DFT results

NaMgSO4F (C2/c), neutral Mg-on-Na antisite, 32-atom cell, from the pure elements; PBEsol; defect formation enthalpy ΔHf 2.81 eV
FeNi2 intermetallic (P-3m1, #164), neutral Fe on the Ni site (Fe_Ni), 27-atom cell, Fe-rich; OFR2 (remark: doubtful: it includes the strain energy of another functional's geometry); defect formation enthalpy ΔHf 0.04 eV
Ge2BiGaTe5 (R3m, #160), neutral Ge on the Bi site (Ge_Bi), 36-atom cell, from the pure elements; vdW-DF-cx (remark: doubtful: it includes the strain energy of another functional's geometry); defect formation enthalpy ΔHf 0.10 eV
Ti4Nb4Rh intermetallic (I4/mmm, #139), neutral Nb on the Ti site (Nb_Ti), 27-atom cell, from the pure elements; r²SCAN; defect formation enthalpy ΔHf 0.04 eV
barium mercury sulfide Ba2HgS3 (Pnma, #62), neutral vacancy on the S sublattice (V_S) (site 2 of 3), 48-atom cell, from the pure elements; PBEsol; defect formation enthalpy ΔHf 1.95 eV
Ti2CuAl3 intermetallic (R-3m, #166), neutral Ti on the Cu site (Ti_Cu), 48-atom cell, from the pure elements; PBEsol; defect formation enthalpy ΔHf 1.20 eV
ordered PdTe1.25S0.75 (P3m1, #156), neutral vacancy on the Te sublattice (V_Te) (site 2 of 5), 36-atom cell, from the pure elements; LDA (remark: doubtful: it includes the strain energy of another functional's geometry); defect formation enthalpy ΔHf 1.35 eV
ScHf3Zr2 intermetallic (P-62m, #189), neutral Zr on the Sc site (Zr_Sc), 48-atom cell, from the pure elements; r²SCAN; defect formation enthalpy ΔHf 0.10 eV
Al2PSb (R3m), neutral Al vacancy (next to 3 P and 1 Sb), 72-atom cell, from the pure elements; r²SCAN (remark: doubtful); defect formation enthalpy ΔHf 3.36 eV
strontium lanthanum aluminum oxide SrLa2AlO (P4/mmm, #123), neutral vacancy on the La sublattice (V_La), 30-atom cell, from the pure elements; MS-B86bl (remark: doubtful: it includes the strain energy of another functional's geometry); defect formation enthalpy ΔHf 0.83 eV
In3AlP2Sb2 (Fmm2, #42), neutral vacancy on the Sb sublattice (V_Sb), 32-atom cell, from the pure elements; HSE06 (remark: doubtful: it includes the strain energy of another functional's geometry); defect formation enthalpy ΔHf 2.35 eV
scandium nickel silicide ScNi2Si (P63/mmc, #194), neutral Si on the Ni site (Si_Ni), 32-atom cell, from the pure elements; HSE06 (remark: doubtful: it includes the strain energy of another functional's geometry); defect formation enthalpy ΔHf 0.22 eV
aluminum tin telluride Al2SnTe (I-42d, #122), neutral Al on the Te site (Al_Te), 32-atom cell, from the pure elements; r²SCAN; defect formation enthalpy ΔHf 3.16 eV
SrCa3Zn8 (P3m1), neutral Zn vacancy (site 1 of 4), 36-atom cell, from the pure elements; PET-OMAD-S (machine-learned potential); defect formation enthalpy ΔHf 1.43 eV
LaSc3Al8 intermetallic (Cm, #8), neutral La on the Sc site (La_Sc) (next to 12 Al and 4 Sc), 36-atom cell, from the pure elements; PET-MAD-S 1.6 (machine-learned potential); defect formation enthalpy ΔHf 0.34 eV
La3NiIn5 intermetallic (P31m, #157), neutral vacancy on the In sublattice (V_In) (9-fold site), 27-atom cell, from the pure elements; rVV10 (remark: doubtful: it includes the strain energy of another functional's geometry); defect formation enthalpy ΔHf 0.98 eV
scandium indium hafnium nitride Sc3InHf2N6 (Pm, #6), neutral vacancy on the Hf sublattice (V_Hf) (site 2 of 2), 24-atom cell, from the pure elements; HSE06 (remark: doubtful: it includes the strain energy of another functional's geometry); defect formation enthalpy ΔHf 3.26 eV
Sc2TaNbO8 (C2), neutral Sc vacancy (site 1 of 2), 24-atom cell, from the pure elements; HSE06; defect formation enthalpy ΔHf 15.16 eV
K2Na2SSe (P4mm, #99), neutral vacancy on the K sublattice (V_K) (13-fold site), 24-atom cell, from the pure elements; N12 (remark: doubtful: it includes the strain energy of another functional's geometry); defect formation enthalpy ΔHf 2.59 eV
MnVP2O8F2 (P-1), neutral P vacancy, 28-atom cell, from the pure elements; r²SCAN (remark: doubtful); defect formation enthalpy ΔHf 11.92 eV
BaPd4Bi2 intermetallic (P42/mnm, #136), neutral Pd on the Ba site (Pd_Ba), 28-atom cell, from the pure elements; HSE06 (remark: doubtful: it includes the strain energy of another functional's geometry); defect formation enthalpy ΔHf 1.82 eV
beryllium mercury zinc telluride Be3HgZn2Te6 (P3m1, #156), neutral vacancy on the Te sublattice (V_Te) (next to 3 Be and 1 Hg), 36-atom cell, from the pure elements; PBEsol (remark: doubtful: a label or description may not fit the structure that was computed); defect formation enthalpy ΔHf 2.05 eV
niobium molybdenum tin sulfide NbMoSn2S8 (Pmm2, #25), neutral Nb on the Sn site (Nb_Sn) (site 2 of 2), 24-atom cell, from the pure elements; r2SCAN+rVV10; defect formation enthalpy ΔHf -2.89 eV
lithium mercury bromide Li2HgBr4 (P-42m, #111), neutral vacancy on the Br sublattice (V_Br), 28-atom cell, from the pure elements; optB88-vdW (remark: doubtful: it includes the strain energy of another functional's geometry); defect formation enthalpy ΔHf 2.63 eV
Y6AlTe2 (P-62m), neutral Y interstitial, 27-atom cell, from the pure elements; PET-OMAD-S (machine-learned potential); defect formation enthalpy ΔHf 2.39 eV
orthorhombic LaMnO3, neutral Mn on the La site (Mn_La), 40-atom cell, from the pure elements; r2SCAN+rVV10 (remark: doubtful); defect formation enthalpy ΔHf 5.51 eV
tin silicide SnSi6 (Cm, #8), neutral vacancy on the Si sublattice (V_Si) (site 1 of 12), 42-atom cell, Sn-rich; LDA (remark: doubtful: it includes the strain energy of another functional's geometry); defect formation enthalpy ΔHf 1.54 eV
TaNb2CN2 (P3m1, #156), neutral vacancy on the Nb sublattice (V_Nb) (site 1 of 4), 48-atom cell, from the pure elements; r2SCAN+SOC (remark: doubtful: it includes the strain energy of another functional's geometry); defect formation enthalpy ΔHf 3.67 eV
rubidium manganese vanadium bromide RbMnVBr6 (P312, #149), neutral H interstitial (H_i), 27-atom cell, from the pure elements; LDA (remark: doubtful: it includes the strain energy of another functional's geometry); defect formation enthalpy ΔHf 0.74 eV
Ba2NiGe (R3m), neutral Ba vacancy (site 2 of 2), 28-atom cell, from the pure elements; PET-OMat-S (machine-learned potential); defect formation enthalpy ΔHf 1.64 eV
Mo5CuAl2 intermetallic (P-4m2, #115), neutral Cu on the Al site (Cu_Al), 32-atom cell, from the pure elements; MACE-MPA-0 (machine-learned potential); defect formation enthalpy ΔHf 1.29 eV
LaIrIn4 intermetallic (Pmma, #51), neutral vacancy on the La sublattice (V_La), 24-atom cell, from the pure elements; TM (remark: doubtful: it includes the strain energy of another functional's geometry); defect formation enthalpy ΔHf 3.31 eV